Calculated properties

Sb<sub>2</sub>S<sub>3</sub> in R-3m (biaxially strained by -0.5% in the (0001) plane) was studied in PBE+D3(BJ), where its E(ε) − E(0) equals 0.413 meV atom⁻¹ and its mean in-plane stress σ<sub>∥</sub> (positive = tensile) equals -0.553 GPa. Within GFN1-xTB (tight binding), zinc-blende AlP in F-43m is found to have an empirically estimated Vickers hardness of 5.709 GPa, a longitudinal sound velocity v<sub>l</sub> (polycrystalline) of 7.301 km s⁻¹, a transverse sound velocity v<sub>t</sub> of the polycrystalline aggregate of 4.110 km s⁻¹ and a Debye temperature from elastic constants of 489.6 K. In experiments on it, the Vickers hardness is 9.4 GPa (zincblende) and the Debye temperature is 687 K (300 K).